Calculated properties

KLiTaNbO6 (space group R3) by DFT-PBE (remark: doubtful) → hole mass (harmonic mean over directions) 2.139 m_e
MgIn2SiO6 (space group P-6m2) by DFT (LDA) (remark: doubtful) → hole mass (harmonic mean over directions) 6.872 m_e
Sc2InGaO6 (space group P-3m1) by DFT-PBEsol → hole mass (harmonic mean over directions) 0.685 m_e
Zn2HfSnO6 (space group R3) by r²SCAN+rVV10 (remark: doubtful) → hole mass (harmonic mean over directions) 3.318 m_e
CsSi (space group I4_1/acd), +0.75% (100) biaxial strain by DFT-PBE → hole mass (harmonic mean over directions) 1.171 m_e
Ge3CO8 (space group C2) by RPBE → hole mass (harmonic mean over directions) 3.073 m_e
Ga2AlBN4 (space group Pm) by DFT-PBE (remark: doubtful) → hole mass (harmonic mean over directions) 0.566 m_e
moganite (SiO2), [001] axis strained by +2%, remaining dimensions unchanged by DFT-PBEsol (remark: doubtful) → hole mass (harmonic mean over directions) 3.037 m_e
AlB5N6 (space group P-62m) by GFN1-xTB (tight binding) (remark: doubtful) → hole mass (harmonic mean over directions) 1.472 m_e
CdHgZr2S6 (space group R32), -1.6% biaxial strain in the (0001) plane by DFT-PBEsol (remark: doubtful) → hole mass (harmonic mean over directions) 0.583 m_e
CdHgBr2I2 (space group Pmm2) by PBE+D3(BJ) (remark: doubtful) → hole mass (harmonic mean over directions) 0.646 m_e
Sn2GeSiO8 (space group C2) by DFT-PBE (remark: doubtful) → hole mass (harmonic mean over directions) 3.672 m_e